First-principles data

third transition state in the aqueous oxidation of the Ge-Si bond of Ge(OH)3-SiH3 (a cluster model of SiGe) by peracetic acid, 3 further explicit waters, etchant at 1 mol/L, multistep oxidation; at this point: Ge-Si breaks
functional: ωB97M-V/SMD//B3LYP-D4
Wiberg bond index (WBI) for the Ge-Si bond to the departing group: 0.68
q_IAO(central Ge): 1.18 e
IAO charge on the leaving Si: 0.68 e

bare TiN(100), surface Ti atom (bonded to 5 N, and to 2 C of the adsorbate; 0.4 Å above the adsorbate-free surface's top heavy atom) beside intact adsorbed 3-hexyne, coverage 0.86 per nm²
functional: r²SCAN on r²SCAN+rVV10 geometries
remark: a bond of the surface opens
initial-state Bader charge of Ti (no core hole): 1.82 e
Bader charge of Ti with the core hole (hole charge included): 1.50 e

rocksalt MgO with 4 Mg replaced by Be in a supercell of 16 formula units, +1% equibiaxial strain in the (001) film plane, single quasirandom cell in space group P1, a ≤ b in the pseudocubic frame
functional: r²SCAN+rVV10
remark: not checked against measurements; includes local shifts around the defects
average polar displacement of Mg along a: 0.051 angstrom
average polar displacement of Mg along b: 0.055 angstrom
avg. Mg polar shift ∥ c: 0.068 angstrom
P_ion (formal charges): 52.5 μC/cm²

an antiparallel bilayer of CdI2-type CaCl2 on InSe in AbbA CbA stacking, sites lettered from the bottom, anions in capitals, strained to a common lattice
functional: r²SCAN+rVV10
remark: not checked against measurements
relative energy ΔE referenced to AbbA BaC stacking: 6.39 meV per unit cell
vertical separation between the closest atomic planes of neighboring layers: 3.085 angstrom
Δφ (electrostatic potential in vacuum, above minus below): 107.8 mV
interlayer shear mode frequency in the rigid-layer approximation: 17.2 cm-1
rigid-layer breathing mode frequency: 31.5 cm-1
sheet density of electrons donated by the lower layer to the upper layer: -2.48 ×10¹² cm⁻²

Ge (space group Fd-3m), phosphorus on a germanium site at a coherent twin boundary (CTB) on (111), charge q = +1, vs. the same site in the bulk crystal
functional: r²SCAN (VASP)
remark: not checked against measurements
site energy at 1.2 Å from the fault center (hexagonal stacking): -0.018 eV
E_site at d = 2.1 Å from the fault center (cubic layer): -0.022 eV
E_site at d = 4.5 Å from the fault center (cubic layer): 0.001 eV
E_site at d = 5.3 Å from the fault center (cubic layer): -0.004 eV

amorphous HfO2 with 6.7 OH per nm², reaction O-[C5H13O2Si]* + MoO2Cl2 → O-MoO2Cl* + [C5H13O2Si]Cl* at a full inhibitor layer of trimethoxy(propyl)silane (bound by Si(nPr)(OMe)3 + H* → SiC5H13O2* + CH4O; 2.5 per nm²), less one molecule per cell,, 1.19 nm² cell
functional: optB88-vdW//r²SCAN+rVV10
remark: not checked against measurements; one patch of a glass that a learned potential made
ETS − E(separated reactants): -0.01 eV
transition-state energy relative to the adsorbed state: 1.55 eV
adsorbed-product state energy with respect to the isolated reactants: -0.86 eV

InGaZnO4 (space group P2/m), Os_Ga, cation-ordered cell, M = 1 μB at charge +2, M = 0 μB at charge +1
functional: DD-r²SCAN
remark: the spin is unsure; such values missed their lab check
Eem^vert (e⁻ capture, initial q = +2): 0.60 eV
vertical optical ionization energy, electron to the conduction band, initial charge state +1: 2.55 eV
Eem^vert (h⁺ capture, initial q = +1): 1.53 eV
vertical excitation energy from the VBM to the defect level, initial charge state +2: 3.48 eV

pristine (110) facet of Mo, ordered monolayer of the alkyne C14H26 (R-C≡CH → RCC* + ½ H2, R = dodecyl), 3.58 molecules/nm², 1 per cell
functional: r²SCAN+rVV10 on rev-vdW-DF2 geometries
remark: not checked against measurements
per-molecule reaction energy ΔEr (from the uncoated surface and gaseous reactant, ΔEr < 0 favorable): -4.65 eV
bare-surface work function Φ0: 4.76 eV

gas-phase reaction TeH(CF3) → TeH + CF3
functional: a collision-limit estimate on r²SCAN-D4//PBE0-D3(BJ)
remark: not checked against measurements; spin-orbit coupling is treated only roughly
upper limit of log10 k∞ (k∞ in s⁻¹) at 200 °C: -4.5
upper limit of log10 k∞ (k∞ in s⁻¹) at 300 °C: -0.7
upper limit of log10 k∞ (k∞ in s⁻¹) at 400 °C: 1.9

O vacancy in TaN(001)/a-HfO2/TaN(001), 5.7 angstrom from the electrode's outer atomic plane at interface no. 1, inside non-crystalline HfO2, bonding partners 4 Hf, 8.0×10¹³ per square centimetre
functional: DFT-HSE06
remark: one site in one model; not checked against measurements
formation energy with EF at the electrode Fermi level, relative to O2 molecules: 5.92 eV
gettering energy of this site's O into interior interstitial sites of the electrode (negative = favorable): 5.39 eV
O scavenging energy with this site's O substituting at an already empty N site in the electrode (negative = energy gain): 4.39 eV
energy to move O from this site to the nearer interface (negative if favorable): 0.88 eV

a-GaZnO (Ga:Zn = 1:5), Zn atom (bonded to 4 O; 3.64 Å from the defect) at an O vacancy (charge 0; the missing O was bonded to 2 Ga and 1 Zn; nearest metals Ga at 1.4 Å, Ga at 1.6 Å, Zn at 1.7 Å, Zn at 3.3 Å and Zn at 3.4 Å)
functional: HSE06 on r²SCAN geometries
remark: such values missed their lab check; a learned potential made the glass
⁶⁷Zn C_Q: 21.9 MHz

VP4 (space group C2/c)
functional: optB88-vdW//rev-vdW-DF2
remark: not checked against measurements
enthalpy of formation at 298 K from solid V and black phosphorus (harmonic approximation): -0.363 eV atom⁻¹

pristine tungsten (110) substrate, surface W atom (bonded to 10 W, and to C and Mo of the adsorbate; level with the adsorbate-free surface's top heavy atom; one of 3 alike) beside reacted Mo(CO)6 (split into C5MoO5 (on W) and CO (on W)), adsorbed at a surface density of 0.88 × 10¹⁴ per cm²
functional: r²SCAN+rVV10
remark: other products may be lower
length of the shortest tungsten–tungsten bond: 2.66 angstrom
largest bond length d(W–W): 3.26 angstrom
r(W_surf–C_ads): 2.25 angstrom
r(W_surf–Mo_ads): 2.73 angstrom

Pbcn ZrO2 (001) slab in vacuum (4 cation layers), pristine surface, indexed using lattice parameters 5.0, 5.6 and 5.2 Å
functional: r²SCAN+rVV10
remark: not checked against measurements; the Pbcn crystal isn't quite a minimum; the film left that phase as it relaxed, and what it became depends on the search
cation interlayer distance d_1,2, counted from the surface and averaged over the two sides of the slab: 2.760 angstrom
cation interlayer distance d_2,3, counted from the surface and averaged over the two sides of the slab: 2.731 angstrom

an isolated pair of neutral Zn atoms, lowest electronic state found, spin-unrestricted
functional: scalar-relativistic ωB97M-V
remark: unlike r2SCAN's
net number of unpaired electrons at 0.45 Å: 0.00
net number of unpaired electrons at 0.5 Å: 0.00
net number of unpaired electrons at 1.4 Å: 0.00

1T-SnS2 monolayer, free-standing, with adjacent upper-face and lower-face S vacancies at minimum separation and one Pt atom, in its adsorbed configuration
functional: r²SCAN+rVV10
QTAIM charge of Pt: -0.43 e
site-projected moment of Pt (Hirshfeld scheme): 0.00 μ_B
N↑ − N↓: 0 μ_B
distance of closest approach between Pt and S atoms: 2.43 angstrom
distance of closest approach between Pt and Sn atoms: 2.52 angstrom

Ru (space group P63/mmc), substitutional Sc on the Ru site at a prismatic ⟨a⟩ edge dislocation, Burgers vector b = 1/3⟨11-20⟩, dislocation line ∥ [0001], glide plane (1-100), defect spacing along the line 8.5 Å
functional: DFT-PBEsol
shortest interatomic distance to Sc in the bulk crystal: 2.68 angstrom
net charge on the scandium atom from Löwdin population analysis, in the bulk: 0.22 e

free-standing (100) slab of polar orthorhombic (Pca21) Hf0.5Zr0.5O2 with 6 cation layers, polar axis c, Hf and Zr in alternate planes, 1×2 cell, bare, doped with 1 Ti for Hf per 51 Å² cell, dopants in the outermost cation layer at the face with the lower vacuum level before doping
functional: PBEsol on r²SCAN+rVV10 geometries
remark: the same calculation in r2SCAN+rVV10 missed its lab check; the doped film is only metastable with the dopants in the middle
segregation energy ΔE_seg with respect to the slab's middle layers (negative values favour segregation): -0.811 eV per Ti

the aqueous cleavage of the Si-O bond of SiF3-OSi(OH)3 (a cluster model of SiO2) by H2F3⁻, 3 further explicit waters, etchant at 1 mol/L, associative path
functional: r²SCAN-D4/SMD//B3LYP-D4
remark: this method missed its lab check
Gibbs free energy of the reactant complex relative to the separated reactants at 25 °C: -9.6 kJ mol⁻¹
Gibbs energy of activation Δ‡G for TS1 measured from the isolated reactants (formation of the Si-F bond, 25 °C): -4.0 kJ mol⁻¹
G(first intermediate, adduct) − G(separated reactants) at 25 °C: -37.0 kJ mol⁻¹
free energy of the Si–F bond-forming/H-transfer transition state TS2 at 25 °C relative to the reactants at infinite separation: -14.2 kJ mol⁻¹
relative free energy at 25 °C of the adduct formed as the second intermediate, with the sum of the isolated reactants set to zero: -36.7 kJ mol⁻¹
ΔG(INT3, adduct) vs. separated reactants at 25 °C: -47.2 kJ mol⁻¹

substrate-free film of 7 cation planes cut parallel to (110) from a halite-type MgO crystal (Fm-3m), adsorbate-free
functional: one-shot HSE06 on r²SCAN+rVV10 orbitals and geometries
remark: not checked against measurements
surface energy γ (mean of both faces): 2.42 J/m2
energy relative to the bulk rock salt (Fm-3m) phase: 533.8 meV per cation

Zr2Si (space group I4/mcm), Zr on Si's site paired with one Si vacancy
functional: DFT-PBEsol
remark: the same calculation in r2SCAN missed its lab check on diffusion in compounds; a lower path may exist
migration barrier perpendicular to the c axis: 5.22 eV
activation energy for diffusion in the basal plane (formation + migration), stoichiometric crystal at 300 °C: 10.14 eV

zinc-blende Si0.5Ge0.5, v_Si–P_Ge, ordered alloy, ground-state structure in each charge state
functional: DFT-r2SCAN
remark: the spin is unsure; not checked against measurements
relaxation volume ΔV_rel of the -1 charge state, Fermi energy at the valence band edge: -17.1 Å3
ΔV_rel (q = -1, EF = EC): -14.3 Å3
dE_f/dε_∥ ((001) biaxial strain, tension positive, charge state -1, EF = E_VBM): 117 meV/%
minimum ∂E_form/∂ε over orientations, uniaxial tension along [110] with lateral relaxation, charge state -1, Fermi level at Ev: 16 meV/%
max. dE_f/dε over orientations (uniaxial stress ∥ [110], tensile ε > 0, q = -1, EF = E_VBM): 97 meV/%

gas-phase reaction AlBr3(NH2Me) → AlBr3 + MeNH2
functional: r²SCAN-D4//PBE0-D3(BJ)
remark: this method missed its lab check
BDE at 298 K: 168.6 kJ mol⁻¹

second transition state in the aqueous oxidation of the Si-Ge bond of Si(SiH3)2(OH)-GeH3 (a cluster model of SiGe) by peracetic acid, 3 further explicit waters, etchant at 1 mol/L, multistep oxidation; at this point: Ge-O forms, Si-Ge breaks and O-O breaks
functional: B3LYP-D4/C-PCM
interatomic distance r(Si-Ge) for the bond to the departing group: 2.486 angstrom
magnitude of the unstable-mode frequency: 285 cm-1

a-InGaZnO (In:Ga:Zn = 1:1:4), Zn atom (bonded to 5 O at 2.03 to 2.31 Å), pristine structure from quench run 1
functional: DFT-r2SCAN
remark: such values missed their lab check; a learned potential made the glass
⁶⁷Zn C_Q: 27.1 MHz
electric field gradient asymmetry parameter: 0.48

vacancy-compensated Pbcn-HfO2 containing 3.12 at.% Y and 3.12 at.% Sc on a cation basis with 1.56% of its O sites empty, 0 GPa, Hf30YScO63 quasirandom supercell, single configuration
functional: HSE06 on r²SCAN+rVV10 geometries
remark: not checked against measurements
offset of the highest occupied level from that of the polar Pca2_1 phase, aligned at the anions: -0.36 eV
conduction band minimum relative to that of the polar Pca21 phase (aligned at the anions): 0.02 eV

loss of one H atom from adsorbed CH2NH to the Pt(111) surface, leaving CH2N* and H*
functional: rev-vdW-DF2
remark: not checked against measurements
ΔE of reaction with adsorbates at infinite separation: 0.15 eV

amorphous Si3N4 film surface with NH2 and NH site densities of 4.3 and 4.3 nm⁻², respectively, reaction [CH3O3S]* + MoCl5 → Cl* + [CH3O3S]MoCl4 at a full inhibitor layer of methanesulfonic acid (bound by MeSO3H + NH2* → CH3SO3* + NH3; 3.4 per nm²), 1.16 nm² supercell
functional: rev-vdW-DF2//r²SCAN+rVV10
remark: not checked against measurements; its edge-sharing tetrahedra may be unusually reactive; one patch of a glass that a learned potential made; the slab has a lower form
ETS − E(separated reactants): 1.48 eV
transition-state energy relative to the adsorbed state: 2.13 eV
adsorbed-product state energy with respect to the isolated reactants: -0.28 eV
net reaction energy with reactants and products at infinite separation: 0.55 eV

the gas-phase reaction RuCp2 + Si(NH2)4 → Ru(NHSi(NH2)3)Cp + CpH, second reactant: a molecular model of an amino group; surface modeled: silicon nitride
functional: r²SCAN-D4//ωB97X-D3(BJ)
remark: not checked against measurements; the new group bends back onto the metal, which a surface may not allow
enthalpy of reaction at 298 K: 197.2 kJ mol⁻¹

PdSi (space group Pnma), v_Pd
functional: r²SCAN + transition-state theory with r²SCAN vibrations
remark: this method missed its lab check on diffusion in compounds
base-10 logarithm of the b-axis defect diffusivity in cm²/s at 300 °C: -15.6

gas-phase dissociative ionization e⁻ + InMe2(NHtBu) → InMe(NHtBu) + CH3⁺ + 2 e⁻
functional: ωB97M-V//ωB97X-D3(BJ)
remark: not checked against measurements
Eth (thermochemical, 0 K): 12.51 eV

the gas-phase dissociation Al(MeCp)Me2⁻ (rearranged) → AlMe2 + MeCp⁻
functional: ωB97M-V//ωB97X-D3(BJ)
remark: not checked against measurements; the ion is at best metastable
reaction energy for dissociation at 0 K: 1.68 eV